Calculated properties

Task: estimate the HSE06+D3(BJ) result for NbWMoSe6 [Cm] (-3% biaxial strain in the (010) plane, other dimensions held).
Answer: computed band gap 0.00 eV

Q: What does PBEsol give for BaPdZn3 [Pm-3m, No. 221]?
A: The DOS within ~0.2 eV of EF is 0.552 states/eV per atom.

Task: estimate the rev-vdW-DF2 result for AlInSe3 [R3m, No. 160].
Answer: formation enthalpy -0.64 eV per atom

Q: What does DD-RSH-CAM give for Cs2AuP [Cmcm, No. 63]?
A: The computed direct band gap is 1.742 eV.

Task: estimate the PBEsol result for MnCo4Ni [P2/m, No. 10].
Answer: average volume per atom 10.5 A^3/atom

Q: What does r2SCAN give for GaAlPAs [Pmm2]?
A: The average volume per atom is 21.6 A^3/atom.

Task: estimate the HSE06 result for W4Se5Te3 [P3m1, No. 156].
Answer: computed direct band gap 0.705 eV

Task: estimate the PBEsol+DMFT result for Mo3VSe3Te5 [P3m1, No. 156] (at 1.5 GPa).
Answer: largest lasting magnetic moment of any d shell in the paramagnetic regime 0.717 μB, instantaneous d-shell moment (maximum over sites) 1.960 μB and mass enhancement m*/m 1.698

Q: What does HISS give for molysite (FeCl3) (remark: not the ground state)?
A: The computed band gap is 3.55 eV.

Task: estimate the r2SCAN result for Cu3Se2 [R32, No. 155].
Answer: length of lattice vector a 6.263 Å, c lattice constant 7.421 Å, D_calc 6.888 g/cm3, avg. NN distance rNN 2.458 Å, d_min(Se–first shell) 2.458 Å and maximum first-shell Se–neighbour separation r_max 2.508 Å
In experiments on Cu3Se2 (umangite, tetragonal, P-421m), the density is 6.604 g/cm³ (298 K, natural mineral).

Q: What does HSE06 give for scheelite SrWO4 [I41/a] (-3.6% biaxial strain in the (110) plane, other dimensions held)?
A: The avg. NN distance rNN is 1.900 Å, the d_min(Sr–first shell) is 2.500 Å and the maximum first-shell Sr–neighbour separation r_max is 2.601 Å.

Q: What does rev-vdW-DF2 give for HfZrTaTe6 [R3, No. 146]?
A: The formation enthalpy is -0.66 eV per atom.